Q: What does r2SCAN+SOC give for Re substituting for Mo (site 2 of 3) in NbVMo6 in P4/mmm (1 in 24)?
A: The density of states within about 0.4 eV of the Fermi level is 0.497 states/eV per atom.

Task: estimate the r2SCAN result for the (111) surface of Tl2PtCl6 in Fm-3m, #225 (5.6 Å thick film).
Answer: ionization energy 7.0 eV

Q: What does r2SCAN give for Co5NiAl6 in P2/m, #10?
A: The mean distance from Co to its 8 nearest neighbours is 2.448 Å.

Q: What does HSE06 give for the (100) surface of CoPdSi in P4/nmm, #129 (7.0 Å thick film) (remark: doubtful: it includes the strain energy of another functional's geometry)?
A: The surface energy is 2.1 J/m2.

Task: estimate the PBEsol result for B2 YRh in Pm-3m.
Answer: lattice constant a 3.383 Å, density 8.225 g/cm³, mean distance to the nearest neighbour 2.930 Å and mean distance from Y to its 8 nearest neighbours 2.930 Å
In experiments on YRh (Pm-3m), a = 3.41 Å (CsCl type, 298 K).

Task: estimate the r2SCAN result for a neutral vacancy on the Cu sublattice (V_Cu) (site 4 of 6) in gamma-Cu9Al4 (52-atom simulation cell).
Answer: mean outward shift of the defect site's first shell of neighbours -0.064 Å and largest shift of a host atom 0.241 Å

Q: What does SG4 give for ZrRuSb in F-43m, #216?
A: The density of states within about 0.4 eV of the Fermi level is 1.106 states/eV per atom.

Task: estimate the SG4 result for a two-dimensional structure of Ga2S3.
Answer: ionization energy 6.4 eV

Q: What does r2SCAN give for the (001) surface of HfZrBi in Pnma (14.2 Å film)?
A: The mean distance to the nearest neighbour is 3.002 Å, the distance between the film's outermost nuclei is 12.47 Å and the shortest distance between two atoms is 2.943 Å.

Task: estimate the r2SCAN+rVV10 result for zircon-type ScPO4 in I41/amd (remark: doubtful: it includes the strain energy of another functional's geometry).
Answer: energy of formation -3.3 eV/atom

Task: estimate the PET-OMAD-S (machine-learned potential) result for neutral B at an interstitial site (B_i) in Zr3RhCu2Al3 in P31m, #157 (27-atom cell, chemical potentials of the pure elements).
Answer: defect formation energy 0.8 eV

Q: What does optB86b-vdW give for Li substituting for Au (site 2 of 2) in MgAu6Ag in P-6m2 (1 in 18) (remark: doubtful: it includes the strain energy of another functional's geometry)?
A: The substitution energy is -0.9 eV.

Q: What does HSE06 give for HfTi4NbN6 in Pm, #6?
A: The density of states within about 0.4 eV of the Fermi level is 0.315 states/eV per atom.

Q: What does BLYP give for Cs at the Ba position (Cs_Ba) (14-fold site) in Ba3Ag2 in R-3, #148 (sublattice concentration 1/18) (remark: doubtful: it includes the strain energy of another functional's geometry)?
A: The substitution energy is 0.7 eV.

Q: What does r2SCAN give for Ga7P6As in R3m, #160?
A: The lattice constant a is 3.876 Å and the lattice constant c is 66.46 Å.

Task: estimate the LDA result for the (100) surface of Hf2IrCo2 in P4/mbm, #127 (9.9 Å thick film).
Answer: net moment 0.2 μB/atom

Q: What does HSE06 give for Ca3Pd in Pnma, #62?
A: The computed band gap is 0.0 eV.

Q: What does r2SCAN+rVV10 give for Sb substituting for Si (site 4 of 4) in Ti4RuNi3Si4 in Pm (1 in 8)?
A: The substitution energy is 1.1 eV.

Task: estimate the r2SCAN+D4 result for a neutral vacancy on the O sublattice (V_O) (site 1 of 2) in Ba6NO3F2 in C2/m, #12 (36-atom cell, chemical potentials of the pure elements).
Answer: defect formation energy 6.5 eV

Q: What does PBEsol give for the (110) surface of Mn5ZnGa4 in P4/mmm, #123 (7.6 Å thick film)?
A: The work function is 4.5 eV.

Q: What does PBEsol give for a neutral Bi antisite on the Sb site (Bi_Sb) in K4Ag2SbBi in Amm2, #38 (32-atom cell, chemical potentials of the pure elements)?
A: The defect formation energy is 0.3 eV.

Task: estimate the HSE06 result for HHgOF in Pmn21.
Answer: computed band gap 1.8 eV

Q: What does SevenNet-l3i5 (machine-learned potential) give for the (001) surface of Sc2ZrN3 in Immm, #71 (19.1 Å thick film)?
A: The surface energy is 2.0 J/m2.

Task: estimate the r2SCAN result for the (010) surface of YbBr2 in Pnnm, #58 (10.2 Å thick film) (remark: 4f levels left out).
Answer: computed smallest direct gap 5.166 eV